Calculated properties

| Formula | System | Theory | Remark | Result |
|---|---|---|---|---|
| amorphous SiO<sub>2</sub> with 4.1×10¹⁴ OH/cm² | reaction O-H* + O-Ni(acac)* → (O)2Ni* + Hacac (later ligand exchange; following O-H* + Ni(acac)2 → O-Ni(acac)* + Hacac; the grafted Ni is bonded to one O, one OH and one Si of the surface), 1.45 nm² supercell | transition-state theory on rev-vdW-DF2//r²SCAN+rVV10 | r2SCAN+rVV10 missed its lab check on barriers; a second program differs on some of this step's energies; a spin crossing wasn't calculated; a structure isn't fully relaxed; one patch of a glass that a learned potential made; the products lie above the transition state | lg(k/s⁻¹) at 100 °C 4.6; lg(k/s⁻¹) at 200 °C 6.2; lg(k/s⁻¹) at 300 °C 7.3; lg(k/s⁻¹) at 400 °C 8.0 |
| clean a-HfO<sub>2</sub> slab | reaction HfCl4 → HfCl3* + Cl* (dissociative adsorption), cell area 1.19 nm² | transition-state theory on rev-vdW-DF2//r²SCAN+rVV10 | r2SCAN+rVV10 missed its lab check on barriers; a higher saddle may lie on the way; a lower path may exist; one patch of a glass that a learned potential made | log10(k/s⁻¹) from the adsorbed state at 100 °C -2.7; log10(k/s⁻¹) from the adsorbed state at 200 °C 0.5; log10(k/s⁻¹) from the adsorbed state at 300 °C 2.6; log10(k/s⁻¹) from the adsorbed state at 400 °C 4.1 |
| β-Si<sub>3</sub>N<sub>4</sub>(0001) (NH<sub>2</sub>: 6.0 nm⁻², NH: 6.0 nm⁻²) | etch step (*N)2(*NH)Si(OCH3) + HCl(g) → (*N)2(*NH)SiCl + CH3OH(g) (HCl replacing OCH3), cell area 1.50 nm² | transition-state theory on HSE06-D3(BJ)//r²SCAN+rVV10 with a CCSD(T) cluster correction | r2SCAN+rVV10 missed its lab check on barriers; a higher saddle may lie on the way; a proton is already shared or passed in the adsorbed state; the saddle may be that of another motion | log10(k/s⁻¹) for barrier crossing from the adsorbed state at 25 °C -29.4; log10(k/s⁻¹) for barrier crossing from the adsorbed state at 250 °C -10.9; log10(k/s⁻¹) for barrier crossing from the adsorbed state at 600 °C -1.0 |